Simulation summary

r2SCAN meta-GGA predicts that the tetragonal GeP(110) surface (slab thickness = 10.0 Å) has a specific surface energy of 0.57 J m-2.

SevenNet-0 (machine-learned potential) predicts that the tetragonal AlGaAu2Ca(100) surface (I-4m2) (slab thickness = 6.2 Å) has a specific surface energy of 0.65 J m-2.

MACE-MPA-0 (machine-learned potential) gives the orthorhombic AlZn2NO2(100) surface (Cmc21) (slab thickness = 14.2 Å) a specific surface energy of 0.82 J m-2.

SevenNet-l3i5 (machine-learned potential) predicts that the (11-20) surface of MgAs2O6 (P-31m) (4.8 Å film) has a specific surface energy of 0.98 J m-2.

optB88-vdW gives the (11-20) surface of TlCdCrCl6 (P312) (13.0 Å film) (remark: doubtful: it includes the strain energy of another functional's geometry) a specific surface energy of 0.37 J m-2.

HSE12s predicts that the (001) surface of MoCo8 (I4/mmm) (3.5 Å film) (remark: doubtful: it includes the strain energy of another functional's geometry) has a specific surface energy of 1.33 J m-2.

PET-OMat-S (machine-learned potential) predicts that the tetragonal AlInSc2N4(110) surface (P4mm) (slab thickness = 11.1 Å) has a specific surface energy of 0.78 J m-2.

HSE06 hybrid DFT predicts that the hexagonal ZnCuHf(10-10) surface (P-62m) (slab thickness = 5.8 Å) (remark: doubtful: it includes the strain energy of another functional's geometry) has a specific surface energy of 2.23 J m-2.

r2SCAN meta-GGA gives the L12 FeNi3(311) surface (Pm-3m) (slab thickness = 5.3 Å) a specific surface energy of 2.71 J m-2.

r2SCAN meta-GGA predicts that the (101) surface of Hf4MoGe3 (I4/mcm) (7.0 Å film) has a specific surface energy of 1.93 J m-2.

r2SCAN+SOC predicts that the tetragonal GaCuSrN(100) surface (P4/nmm) (slab thickness = 15.0 Å) (remark: doubtful: it includes the strain energy of another functional's geometry) has a specific surface energy of 1.04 J m-2.

HSE06 hybrid DFT predicts that the (10-10) surface of CaPtGe (P-62m) (6.1 Å film) (remark: doubtful: it includes the strain energy of another functional's geometry) has a specific surface energy of 0.94 J m-2.

rev-vdW-DF2 gives the (11-20) surface of Hf2CSb (R-3m) (6.8 Å film) (remark: doubtful: it includes the strain energy of another functional's geometry) a specific surface energy of 1.89 J m-2.

r2SCAN meta-GGA gives the D03 WTa3(110) surface (slab thickness = 6.9 Å) a specific surface energy of 2.82 J m-2.

r2SCAN meta-GGA gives the tetragonal ZnAgHf(001) surface (P4/nmm) (slab thickness = 10.7 Å) a specific surface energy of 2.55 J m-2.

PET-MAD-S 1.6 (machine-learned potential) predicts that the tetragonal ordered Mg0.4Zn0.6Se(100) surface (I-4m2) (slab thickness = 8.1 Å) has a specific surface energy of 0.48 J m-2.